tetragonal (P42/nmc) HfO2 with Al on 6.25% of the cation sites and Ta on 6.25% of the cation sites, clamped to the polar phase's (001) plane at 0% biaxial strain, in its own lowest orientation, one quasi-random Hf28Al2Ta2O64 cell
functional: DFT (LDA)
remark: the same calculation in r2SCAN+rVV10 missed its lab check; the tetragonal cell is distorted, and is tetragonal only on average
film energy relative to the polar orthorhombic phase (Pca2_1) film: 35.9 meV per formula unit

polar orthorhombic (Pca21) HfO2 with Y on 6.25% of the cation sites and compensating vacancies on 1.56% of the O sites, clamped to the polar phase's (001) plane at -2% biaxial strain, in its own lowest orientation, one quasi-random Hf30Y2O63 cell
functional: HSE06 on r2SCAN+rVV10 geometries
remark: not checked against measurements
film energy relative to the polar orthorhombic phase (Pca2_1) film: -33.8 meV per formula unit

polar orthorhombic (Pca21) Hf0.5Zr0.5O2 with Ga on 12.5% of the cation sites and compensating vacancies on 3.12% of the O sites, clamped to the polar phase's (111) plane at +2% biaxial strain, in its own lowest orientation, one quasi-random Hf14Zr14Ga4O62 cell
functional: HSE06 on r2SCAN+rVV10 geometries
remark: not checked against measurements; the polar phase is strongly distorted; the best-oriented polar phase is strongly distorted
film energy relative to the polar orthorhombic phase (Pca2_1) film: -1.6 meV per formula unit

antipolar orthorhombic (Pbca) ZrO2 with La on 6.25% of the cation sites and compensating vacancies on 1.56% of the O sites, clamped to the polar phase's (111) plane at +2% biaxial strain, in its own lowest orientation, one quasi-random Zr30La2O63 cell
functional: DFT-PBEsol
remark: not checked against measurements
film energy relative to the polar orthorhombic phase (Pca2_1) film: -3.3 meV per formula unit

Nd-doped monoclinic ZrO2 (P21/c) with Nd on 6.25% of cation sites and charge-compensating vacancies on 1.56% of O sites, epitaxially strained to the (001) plane of the polar phase at +2% biaxial strain, in its own lowest-energy orientation, single Zr30Nd2O63 SQS
functional: DFT-r2SCAN
remark: not checked against measurements
film energy relative to the polar orthorhombic phase (Pca2_1) film: -55.7 meV per formula unit

Ce-doped m-HfO2 (P21/c), 12.5 cat% Ce, epitaxially strained to the (001) plane of the polar phase at -2% biaxial strain, in its own lowest-energy orientation, single Hf28Ce4O64 SQS
functional: DFT (LDA)
remark: not checked against measurements; the monoclinic phase is strongly distorted
film energy relative to the polar orthorhombic phase (Pca2_1) film: -3.2 meV per formula unit

vacancy-compensated Lu-doped Hf0.5Zr0.5O2 in the antipolar Pbca structure, 6.25% Lu on cation sites, 1.56% V_O on O sites, epitaxially strained to the (001) plane of the polar phase at 0% biaxial strain, in its own lowest-energy orientation, single Hf15Zr15Lu2O63 SQS
functional: DFT (LDA)
remark: not checked against measurements
film energy relative to the polar orthorhombic phase (Pca2_1) film: -11.2 meV per formula unit

Mg-doped monoclinic HfO2 (P21/c) with Mg on 3.12% of cation sites and charge-compensating vacancies on 1.56% of O sites, epitaxially strained to the (001) plane of the polar phase at +2% biaxial strain, in its own lowest-energy orientation, single Hf31MgO63 SQS
functional: r2SCAN+rVV10
remark: not checked against measurements
film energy relative to the polar orthorhombic phase (Pca2_1) film: -77.5 meV per formula unit

polar orthorhombic HfO2 (space group 29) with cation-site Gd at 12.5% and compensating O vacancies on 3.12% of the O sublattice, epitaxially strained to the (111) plane of the polar phase at +2% biaxial strain, in its own lowest-energy orientation, single Hf28Gd4O62 SQS
functional: DFT-PBEsol
remark: not checked against measurements
film energy relative to the polar orthorhombic phase (Pca2_1) film: 0.0 meV per formula unit

Sc-doped monoclinic HfO2 (P21/c) with Sc on 12.5% of cation sites and charge-compensating vacancies on 3.12% of O sites, epitaxially strained to the (111) plane of the polar phase at +2% biaxial strain, in its own lowest-energy orientation, single Hf28Sc4O62 SQS
functional: r2SCAN+rVV10
remark: not checked against measurements
film energy relative to the polar orthorhombic phase (Pca2_1) film: 5.6 meV per formula unit

tetragonal (P42/nmc) phase of HfO2 doped with Sc on 6.25% of cation sites, with 1.56% of the O sites vacant for charge compensation, epitaxially strained to the (111) plane of the polar phase at -2% biaxial strain, in its own lowest-energy orientation, single Hf30Sc2O63 SQS
functional: DFT (LDA)
remark: the same calculation in r2SCAN+rVV10 missed its lab check; the tetragonal cell is distorted, and is tetragonal only on average
film energy relative to the polar orthorhombic phase (Pca2_1) film: 15.9 meV per formula unit

tetragonal (P42/nmc) phase of HfO2 doped with La on 6.25% of cation sites, with 1.56% of the O sites vacant for charge compensation, epitaxially strained to the (111) plane of the polar phase at 0% biaxial strain, in its own lowest-energy orientation, single Hf30La2O63 SQS
functional: DFT-r2SCAN
remark: the same calculation in r2SCAN+rVV10 missed its lab check; the tetragonal cell is distorted, and is tetragonal only on average
film energy relative to the polar orthorhombic phase (Pca2_1) film: 31.2 meV per formula unit

Lu-doped monoclinic ZrO2 (P21/c) with Lu on 6.25% of cation sites and charge-compensating vacancies on 1.56% of O sites, epitaxially strained to the (001) plane of the polar phase at +2% biaxial strain, in its own lowest-energy orientation, single Zr30Lu2O63 SQS
functional: r2SCAN+rVV10
remark: not checked against measurements
film energy relative to the polar orthorhombic phase (Pca2_1) film: -59.9 meV per formula unit

polar orthorhombic ZrO2 (space group 29) with cation-site Al at 12.5% and compensating O vacancies on 3.12% of the O sublattice, epitaxially strained to the (111) plane of the polar phase at 0% biaxial strain, in its own lowest-energy orientation, single Zr28Al4O62 SQS
functional: DFT-PBEsol
remark: not checked against measurements; the polar phase is strongly distorted; the best-oriented polar phase is strongly distorted
film energy relative to the polar orthorhombic phase (Pca2_1) film: 0.0 meV per formula unit

tetragonal (P42/nmc) phase of HfO2 doped with In on 6.25% of cation sites, with 1.56% of the O sites vacant for charge compensation, epitaxially strained to the (111) plane of the polar phase at 0% biaxial strain, in its own lowest-energy orientation, single Hf30In2O63 SQS
functional: HSE06 on r2SCAN+rVV10 geometries
remark: the same calculation in r2SCAN+rVV10 missed its lab check; the tetragonal cell is distorted, and is tetragonal only on average
film energy relative to the polar orthorhombic phase (Pca2_1) film: 46.2 meV per formula unit

tetragonal (P42/nmc) phase of Hf0.5Zr0.5O2 doped with Sc on 12.5% of cation sites, with 3.12% of the O sites vacant for charge compensation, epitaxially strained to the (001) plane of the polar phase at -2% biaxial strain, in its own lowest-energy orientation, single Hf14Zr14Sc4O62 SQS
functional: DFT (LDA)
remark: the same calculation in r2SCAN+rVV10 missed its lab check; the polar phase is strongly distorted
film energy relative to the polar orthorhombic phase (Pca2_1) film: -28.2 meV per formula unit

La/Ta co-doped tetragonal Hf0.5Zr0.5O2 (P42/nmc) with 6.25% La and 6.25% Ta on the cation sites, epitaxially strained to the (001) plane of the polar phase at 0% biaxial strain, in its own lowest-energy orientation, single Hf14Zr14La2Ta2O64 SQS
functional: HSE06 on r2SCAN+rVV10 geometries
remark: the same calculation in r2SCAN+rVV10 missed its lab check; the tetragonal cell is distorted, and is tetragonal only on average
film energy relative to the polar orthorhombic phase (Pca2_1) film: 26.7 meV per formula unit

polar orthorhombic (Pca21) Hf0.5Zr0.5O2 with Sr on 3.12% of the cation sites and compensating vacancies on 1.56% of the O sites, clamped to the polar phase's (111) plane at -3% biaxial strain, in its own lowest orientation, one quasi-random Zr16Hf15SrO63 cell
functional: DFT-PBEsol
remark: not checked against measurements
film energy relative to the polar orthorhombic phase (Pca2_1) film: -0.2 meV per formula unit

tetragonal (P42/nmc) phase of HfO2 doped with Gd on 6.25% of cation sites, with 1.56% of the O sites vacant for charge compensation, epitaxially strained to the (001) plane of the polar phase at -2% biaxial strain, in its own lowest-energy orientation, single Hf30Gd2O63 SQS
functional: DFT-PBEsol
remark: the same calculation in r2SCAN+rVV10 missed its lab check
film energy relative to the polar orthorhombic phase (Pca2_1) film: 29.3 meV per formula unit

antipolar orthorhombic (Pbca) Hf0.5Zr0.5O2 with Ce on 12.5% of the cation sites, clamped to the polar phase's (111) plane at +2% biaxial strain, in its own lowest orientation, one quasi-random Hf14Zr14Ce4O64 cell
functional: HSE06 on r2SCAN+rVV10 geometries
remark: not checked against measurements
film energy relative to the polar orthorhombic phase (Pca2_1) film: 10.7 meV per formula unit

Gd-doped monoclinic Hf0.5Zr0.5O2 (P21/c) with Gd on 12.5% of cation sites and charge-compensating vacancies on 3.12% of O sites, epitaxially strained to the (111) plane of the polar phase at +2% biaxial strain, in its own lowest-energy orientation, single Hf14Zr14Gd4O62 SQS
functional: r2SCAN+rVV10
remark: not checked against measurements; the polar phase is strongly distorted
film energy relative to the polar orthorhombic phase (Pca2_1) film: 12.5 meV per formula unit

Ti-doped m-Hf0.5Zr0.5O2 (P21/c), 12.5 cat% Ti, epitaxially strained to the (111) plane of the polar phase at 0% biaxial strain, in its own lowest-energy orientation, single Hf14Zr14Ti4O64 SQS
functional: DFT (LDA)
remark: not checked against measurements; the monoclinic phase is strongly distorted
film energy relative to the polar orthorhombic phase (Pca2_1) film: 39.9 meV per formula unit

vacancy-compensated Y-doped ZrO2 in the antipolar Pbca structure, 12.5% Y on cation sites, 3.12% V_O on O sites, epitaxially strained to the (001) plane of the polar phase at -2% biaxial strain, in its own lowest-energy orientation, single Zr28Y4O62 SQS
functional: HSE06 on r2SCAN+rVV10 geometries
remark: not checked against measurements; a more distorted form of the stress-free polar phase is lower
film energy relative to the polar orthorhombic phase (Pca2_1) film: -41.9 meV per formula unit

polar orthorhombic ZrO2 (space group 29) with cation-site Ga at 6.25% and compensating O vacancies on 1.56% of the O sublattice, epitaxially strained to the (111) plane of the polar phase at -1% biaxial strain, in its own lowest-energy orientation, single Zr30Ga2O63 SQS
functional: HSE06 on r2SCAN+rVV10 geometries
remark: not checked against measurements; the polar phase is strongly distorted; the best-oriented polar phase is strongly distorted
film energy relative to the polar orthorhombic phase (Pca2_1) film: 0.0 meV per formula unit